First-principles data

rhombohedral nickel(II) oxide (space group #166), substitutional iron on the nickel site, 1 in 14 / DFT-PBEsol / a: 2.923 Å / cell parameter along the c axis: 7.142 Å / average of the 6 shortest interatomic distances from the doping site: 2.075 Å / ΔV/V (per-atom volumes): 0.773 %